Simulation summary

* amorphous ternary oxide containing indium and gallium in a mole ratio of 3 to 1, O atom (neighbours In at 2.07 Å (which has 6 O), In at 2.10 Å (4 O), In at 2.11 Å (5 O); 2.62 Å from the defect) at an O vacancy holding one H (charge -1; as H on metal; the missing O was bonded to 4 In; nearest metals In at 1.7 Å, In at 2.3 Å, In at 2.4 Å, In at 2.7 Å and In at 3.2 Å): DFT-r2SCAN (remark: such values missed their lab check; a learned potential made the glass; it may ionize in a larger cell; metals trap two of the electrons, and in HSE06 such forms are almost never as stable as charge +1) C_Q (e²qQ/h) of ¹⁷O 4.18 MHz, electric-field-gradient (EFG) asymmetry η 0.63
* amorphous InGaZnO_x (In/Ga/Zn molar ratio 1/3/6), Ga atom (bonded to 4 O; 2.50 Å from the defect) at interstitial H (charge -1; as a hydroxyl; nearest metals Ga at 2.5 Å, Zn at 2.5 Å, In at 3.0 Å, In at 3.0 Å and Ga at 3.0 Å): DFT-r2SCAN (remark: such values missed their lab check; a learned potential made the glass; it may ionize in a larger cell; metals trap two of the electrons, and in HSE06 such forms are almost never as stable as charge +1) quadrupole interaction constant C_Q of the ⁷¹Ga nucleus -9.3 MHz, electric-field-gradient (EFG) asymmetry η 0.76
* cubic CoSi (P213, #198), interstitial hydrogen (H_i) diffusion, H surrounded by 1 Co and 2 Si at the rate-determining saddle point for three-dimensional diffusion: DFT-r2SCAN (remark: rough, from a coarse k-mesh) trace of the relaxation volume tensor 3.8 Å³
* short-circuited MoSi2(110)/wurtzite Al0.86B0.14N(0001)/MoSi2(110) capacitor, 8 cation planes thick, ordered alloy with zigzag chains of the rarer cation, tetragonal MoSi2 strained to fit the film, abrupt single-domain model: TASK on r2SCAN+rVV10 geometries (remark: not checked against measurements; an electrode reconstructed) out-of-plane internal field E_int in the film (positive if parallel to the polarization) -2.5 MV/cm
* diamond (C), B_C–Be_C, charge -1, atom: C with 3 C at 1.50 to 1.54 Å and 1 Be at 1.60 Å, 1.6 Å from the defect: PBEsol ΔSCF on r2SCAN geometries (remark: such values missed their lab check; one k-point can split like atoms by about 0.3 eV) C 1s XPS chemical shift relative to the defect-free host -2.87 eV
* tetragonal RuO2 (P42/mnm, #136), cleavage along the (001) plane, rutile prototype, Strukturbericht C4: DFT-r2SCAN (remark: this method missed its lab check; leaves out plastic flow and lattice trapping) Griffith K_Ic for the least tough crack-front direction 1.26 MPa m^0.5, Griffith fracture toughness K_Ic (max. over crack front orientations) 1.31 MPa m^0.5
* decomposition of SiH4* to SiH3* + H* over silicon-terminated tetragonal WSi2(112) with preadsorbed oxygen (14.5 atoms/nm²), slab area 1.24 × 10⁻¹⁴ cm² per cell: optB88-vdW//rev-vdW-DF2 (remark: the same calculation in rev-vdW-DF2 missed its lab check on clean surfaces' barriers; the surface itself rearranges; the layer rearranges into a lower form than its reference; the layer has a lower arrangement that the search missed; the barrier may be too high, as the path starts above the reactants' lowest state; the layer rearranges into a higher form than its reference, and a lower one may exist; may include a further rebuilding of the surface) reverse reaction barrier with respect to separately adsorbed products 2.24 eV
* InGaZnO4 (P2/m), Li on Zn's site next to Li on Zn's site, Ga and Zn ordered in rows, charge -1, spin 1/2, about Cs symmetry, nucleus: O with 1 Ga at 1.89 Å and 2 Li at 2.01 Å, with the most spin: PBEsol on HSE06 geometries isotropic ¹⁷O hyperfine constant A_iso -25.2 MHz, electron–nuclear dipolar coupling constant T for ¹⁷O (A∥ = A_iso + 2T) -98.7 MHz, ¹⁷O quadrupole coupling constant -10.8 MHz, Voronoi atomic spin population ρ 0.669 electrons
* NiCp(NO) adsorbed on Al/Ni-terminated NiAl(110) precovered with 2.1 CH3CH(CH2)CH3 per nm², slab area 0.94 × 10⁻¹⁴ cm² per cell: rev-vdW-DF2 shortest nickel-nickel bond from adsorbate to surface 2.45 angstrom, shortest interfacial Ni–Al bond, adsorbate Ni to surface Al 2.56 angstrom, shortest interfacial N–Ni bond, adsorbate N to surface Ni 1.88 angstrom, shortest interfacial N–Al bond, adsorbate N to surface Al 1.89 angstrom, shortest interfacial O–Al bond, adsorbate O to surface Al 1.85 angstrom, longest nickel-carbon bond length in the adsorbate 2.17 angstrom
* protonolysis reaction WH3(O)Cl(g) + H2(g) → WH4(O)(g) + HCl(g): collision-limit rate theory on r2SCAN-D4//ωB97X-D3(BJ) (remark: the same calculation in ωB97M-V missed its lab check on rates; no saddle was found, and the real rate may be far lower) upper bound on log10(k_∞/cm³ molecule⁻¹ s⁻¹) at 100 °C -35.1, upper bound on log10(k_∞/cm³ molecule⁻¹ s⁻¹) at 200 °C -29.3, upper bound on log10(k_∞/cm³ molecule⁻¹ s⁻¹) at 300 °C -25.6, upper bound on log10(k_∞/cm³ molecule⁻¹ s⁻¹) at 400 °C -23.0
* beta-Ga2O3, Pt_Ga, charge -1, on the Ga site with 6 O at 1.94 to 2.07 Å, atom: O with 3 Ga at 1.88 to 2.08 Å and 1 Pt at 2.07 Å, 2.1 Å from the defect: r2SCAN ΔSCF (remark: such values missed their lab check) O 1s core-level shift relative to the same site in the perfect crystal -0.04 eV, O 1s core-level shift with respect to the site-averaged pristine bulk value 0.06 eV, initial-state contribution to the O 1s core-level shift relative to the same site in the perfect crystal 0.18 eV, ΔE_B(O 1s) due to final-state effects (vs. the same site in the pristine host) -0.22 eV
* orthorhombic TiSi (Pnma, #62), platinum diffusion by exchange with a vacancy, Ti-site substitution plus Ti vacancy, b < c < a cell convention: PBEsol on r2SCAN geometries (remark: not checked against measurements; activation energies built on it missed their lab check) migration energy along [010] 3.29 eV, upper-bound activation energy for migration in three dimensions 3.78 eV, highest saddle-point energy for solute jumps, relative to the most stable solute–vacancy pair 1.36 eV
* anosovite-type Ta3N5, Ir_Ta, 8f Wyckoff site, 6 N neighbours, mean distance 2.09 Å: DFT-HSE06 nearest-neighbour Ir–N distance, charge state +6 1.75 angstrom, off-center displacement of Ir (charge state +6) 0.29 angstrom, nearest-neighbour Ir–N distance, charge state +5 1.82 angstrom, off-center displacement of Ir (charge state +5) 0.24 angstrom, nearest-neighbour Ir–N distance, charge state +4 1.89 angstrom, off-center displacement of Ir (charge state +4) 0.17 angstrom
* cubic Ir (Fm-3m, #225), decohesion at a (111) layer of scandium atoms substituting for iridium, 1 Sc per 4 primitive in-plane unit cells (planar density 3.91 × 10¹⁴ cm⁻²), electrically neutral cell, fracture plane between layers initially 2.22 Å apart: DFT-r2SCAN (remark: not checked against measurements) relaxed W_sep (total for the two surfaces) 4.86 J m⁻²
* zinc blende AlN with Sr on 12.5% of the cation sites and Si on 12.5% of the cation sites, stress-free, one quasi-random Al36Sr6Si6N48 cell: r2SCAN+rVV10 mean atomic charge of Al from Bader analysis 2.48 e, mean atomic charge of Si from Bader analysis 3.11 e, mean atomic charge of Sr from Bader analysis 1.41 e, mean atomic charge of N from Bader analysis -2.43 e
* hexagonal Pd2Si (P-62m, #189), B bound to the Si vacancy, energetically preferred inequivalent Si site, B surrounded by 9 Pd, with vacancy formation, μ(B) set by B2H6 giving off H2, removed Si relative to the element: PBEsol on rescaled r2SCAN geometries (remark: not checked against measurements) solution energy E_sol excluding zero-point energy 1.84 eV, solution energy including r2SCAN zero-point energy 1.46 eV